First-principles data

formula, case, theory, remark, result
gaseous CuH(hfac), name: (hexafluoroacetylacetonato)hydridocopper, G0W0@ωB97X-D3(BJ)//ωB97X-D3(BJ), not checked against measurements, "IE of occupied level 19, numbered from the top with degenerate levels merged 15.7 eV; IE of occupied level 20, numbered from the top with degenerate levels merged 16.2 eV; IE of occupied level 21, numbered from the top with degenerate levels merged 16.2 eV; IE of occupied level 22, numbered from the top with degenerate levels merged 16.3 eV; IE of occupied level 23, numbered from the top with degenerate levels merged 17.1 eV; IE of occupied level 24, numbered from the top with degenerate levels merged 17.1 eV"
gaseous Ir(acac)(CO)2, name: (acetylacetonato)dicarbonyliridium, G0W0@ωB97X-D3(BJ)//ωB97X-D3(BJ), not checked against measurements, "IE of occupied level 19, numbered from the top with degenerate levels merged 16.2 eV; IE of occupied level 20, numbered from the top with degenerate levels merged 16.7 eV; IE of occupied level 21, numbered from the top with degenerate levels merged 17.4 eV; IE of occupied level 22, numbered from the top with degenerate levels merged 18.2 eV; IE of occupied level 23, numbered from the top with degenerate levels merged 18.8 eV; IE of occupied level 24, numbered from the top with degenerate levels merged 19.5 eV"
gaseous HfCl3(NC4H8), name: trichloro(pyrrolidino)hafnium, G0W0@ωB97X-D3(BJ)//ωB97X-D3(BJ), not checked against measurements, "IE of occupied level 19, numbered from the top with degenerate levels merged 24.4 eV; IE of occupied level 20, numbered from the top with degenerate levels merged 28.4 eV"
gaseous Ru(OAc)3, name: tris(acetato)ruthenium, G0W0@ωB97X-D3(BJ)//ωB97X-D3(BJ), not checked against measurements, "IE of occupied level 19, numbered from the top with degenerate levels merged 18.5 eV; IE of occupied level 20, numbered from the top with degenerate levels merged 24.4 eV; IE of occupied level 21, numbered from the top with degenerate levels merged 30.2 eV; IE of occupied level 22, numbered from the top with degenerate levels merged 33.5 eV"